DFT results

We ran N12 on K4Ta3NbO12 [Im-3m, No. 229] and found that its computed largest spacing between adjacent energy levels near the Fermi level is 1.978 eV and its computed E_LUMO − E_HOMO is 1.978 eV.
When Bi2Si3O9 [P63/m, No. 176] is calculated with WC, the computed largest spacing between adjacent energy levels near the Fermi level is 3.718 eV and the computed E_LUMO − E_HOMO is 3.718 eV.
When La substituting for Y (site 1 of 4) in Y6ScInN8 [P2/m, No. 10] (site fraction 1/12) is calculated with HISS, the computed largest spacing between adjacent energy levels near the Fermi level is 1.992 eV and the computed E_LUMO − E_HOMO is 1.992 eV.
We ran r²SCAN on neutral O at an interstitial site in RbHgTlCl6 [P312, No. 149] (27 atoms per supercell) and found that its computed largest spacing between adjacent energy levels near the Fermi level is 2.003 eV and its computed E_LUMO − E_HOMO is 2.003 eV.